Simulation summary

Crystal  Symmetry  System  Functional  Result  expt.
LiI  P-3m1, trigonal  -  r2SCAN+rVV10  formation enthalpy -1.3 eV/atom  LiI (NaCl type, Fm-3m): formation enthalpy -64.6 kcal/mol (298 K)
TlPbBr2Cl  Cmcm  -  DD-RSH-CAM with spin-orbit coupling  calculated VBM–CBM gap 3.6 eV  -
inverse perovskite LiBaH3  -  -  r2SCAN meta-GGA  volumetric mass density 3.83 g/cm3; decomposition energy ΔE_d (compound minus competing phases) -58 meV atom⁻¹; atomization energy per atom 2.75 eV/atom  density 3.756 g/cm³ (perovskite, X-ray powder diffraction)
Ra2TeF2  P-3m1, trigonal  -  r2SCANh  calculated VBM–CBM gap 2.8 eV  -
Cs2LiAlSb2  Ibam  gap: HSE06, wavelength: 589, thickness: 500  an independent-particle absorption spectrum (r2SCAN+rVV10, shifted to HSE06's gap)  calculated absorption onset relative to the band gap 0.38 eV; spread in the absorption edge across light polarizations 0.28 eV; abs. coeff. (589 nm) 3.83 per μm; maximum theoretical power conversion efficiency (PCE) of a solar absorber layer 500 nm thick 19.6 %; optical constant n at 589 nm 3.36; Δn(589 nm) 0.515  -
molysite (FeCl3)  R-3, rhombohedral  -  r2SCAN meta-GGA  volumetric mass density 2.76 g/cm3; decomposition energy ΔE_d (compound minus competing phases) -211 meV atom⁻¹; atomization energy per atom 3.23 eV/atom  density 2.9 g/cm³ (given as specific gravity), cohesive energy 1180.8 kJ/mol (standard enthalpy of atomisation at 298 K)
rutile FeF2  -  -  r2SCAN+U  magnetic moment 0.0 Bohr magnetons per atom  FeF2 (amorphous): saturation moment per atom 1.3 μB (film, approximate; saturated at high field, below 21 K, magnetization)
NiIBr  P63mc  -  G₀W₀@HSE06  minimum spin-conserving direct band gap (HSE06+G0W0) 3.60 eV; spin splitting of the conduction band edge (HSE06+G0W0) 0.00 eV; G0W0 quasiparticle band gap with an HSE06 starting point 3.33 eV; energy separation between spin-up and spin-down valence band maxima from one-shot GW on HSE06 0.00 eV  -
RbMg4Bi3  P4/mmm, tetragonal  -  DFT (PBE)  magnetic moment 0.0 Bohr magnetons per atom  -
B4Se3S3  P63/m, hexagonal  -  HSE06 hybrid DFT  calculated minimum direct energy gap 2.62 eV  -
LiCr2F6  P42nm, tetragonal  -  r2SCAN meta-GGA  V/N 11 Å³/atom  -
Cs2NaAs7  P21  -  HSE06 hybrid DFT  calculated VBM–CBM gap 2.0 eV  -